Simulation summary

1. ScBi2Se4Cl (C2/m): PBEsol theoretical density 6.783 g cm⁻³, avg. NN distance r_NN 2.771 Å, lattice parameter along the a axis 12.69 Å, lattice parameter b 3.961 Å, length of lattice vector c 8.810 Å, β (conventional cell) 115.8 deg
2. Rh4Ni2In2BC (I4/mmm): r2SCAN theoretical density 9.967 g cm⁻³, avg. NN distance r_NN 2.144 Å, lattice parameter along the a axis 5.795 Å, length of lattice vector c 7.754 Å, mean nearest-neighbour (NN) distance of boron for a coordination number of 6 2.037 Å, mean nearest-neighbour (NN) distance of carbon for a coordination number of 6 1.987 Å
3. Pd6CdGa (P-6m2): PBEsol theoretical density 11.38 g cm⁻³, avg. NN distance r_NN 2.750 Å, lattice parameter along the a axis 5.553 Å, length of lattice vector c 4.484 Å, mean nearest-neighbour (NN) distance of cadmium for a coordination number of 12 2.771 Å, mean nearest-neighbour (NN) distance of gallium for a coordination number of 12 2.762 Å
4. K2HfTiS4 (P2/m): r2SCAN theoretical density 4.207 g cm⁻³, avg. NN distance r_NN 2.676 Å, mean nearest-neighbour (NN) distance of hafnium for a coordination number of 6 2.568 Å, mean nearest-neighbour (NN) distance of titanium for a coordination number of 6 2.537 Å
5. GaGe3C3N (Pm): HSE06 theoretical density 5.965 g cm⁻³, avg. NN distance r_NN 1.952 Å, lattice parameter along the a axis 5.265 Å, lattice parameter b 3.211 Å, length of lattice vector c 5.561 Å, β (conventional cell) 90.09 deg
6. La2GaAl4Si (Amm2): r2SCAN theoretical density 4.648 g cm⁻³, avg. NN distance r_NN 2.808 Å, mean nearest-neighbour (NN) distance of aluminum for a coordination number of 6 2.722 Å, mean nearest-neighbour (NN) distance of silicon for a coordination number of 6 2.703 Å
7. Ba2MoWO6 (Fm-3m): r2SCAN theoretical density 7.972 g cm⁻³, avg. NN distance r_NN 2.168 Å, lattice parameter along the a axis 8.153 Å, mean nearest-neighbour (NN) distance of molybdenum for a coordination number of 6 2.104 Å, mean nearest-neighbour (NN) distance of tungsten for a coordination number of 6 1.973 Å
8. KTlInTiCl6 (R3): PBEsol theoretical density 3.594 g cm⁻³, avg. NN distance r_NN 2.619 Å, lattice parameter along the a axis 7.670 Å, length of lattice vector c 16.84 Å, mean nearest-neighbour (NN) distance of thallium for a coordination number of 6 3.179 Å, mean nearest-neighbour (NN) distance of potassium for a coordination number of 6 3.192 Å
9. Ti4Rh4AsP3 (P-43m): HSE06 theoretical density 6.816 g cm⁻³, avg. NN distance r_NN 2.469 Å, lattice parameter along the a axis 5.727 Å, mean nearest-neighbour (NN) distance of arsenic for a coordination number of 4 2.512 Å, mean nearest-neighbour (NN) distance of phosphorus for a coordination number of 4 2.469 Å
10. K4Ag3AuC8 (Fmmm): HSE06 theoretical density 3.064 g cm⁻³, avg. NN distance r_NN 1.939 Å, lattice parameter along the a axis 10.41 Å, lattice parameter b 10.51 Å, length of lattice vector c 15.31 Å, mean nearest-neighbour (NN) distance of silver for a coordination number of 2 2.008 Å
11. Al2SbP (P-4m2): r2SCAN theoretical density 3.478 g cm⁻³, avg. NN distance r_NN 2.478 Å, mean nearest-neighbour (NN) distance of phosphorus for a coordination number of 4 2.431 Å, mean nearest-neighbour (NN) distance of antimony for a coordination number of 4 2.618 Å
12. Mg3TiCo2Rh2 (P-4m2): r2SCAN theoretical density 6.651 g cm⁻³, avg. NN distance r_NN 2.604 Å, mean nearest-neighbour (NN) distance of rhodium for a coordination number of 14 2.796 Å, mean nearest-neighbour (NN) distance of cobalt for a coordination number of 14 2.796 Å